Simulation summary

An ordered monolayer of the thiol C6HF5S (R-SH → RS* + ½ H2, R = pentafluorophenyl) on adsorbate-free Cu(111) surface was studied in rev-vdW-DF2 (remark: not checked against measurements; without the metal adatoms that real thiolates bind; a small difference, which magnifies errors), where its energy change per molecule added on taking the packing density from 2.60 to 3.04 per nm² (negative if energy is released) equals -1.9 eV and its energy change per molecule added on taking the packing density from 3.04 to 3.64 per nm² (negative if energy is released) equals -0.6 eV.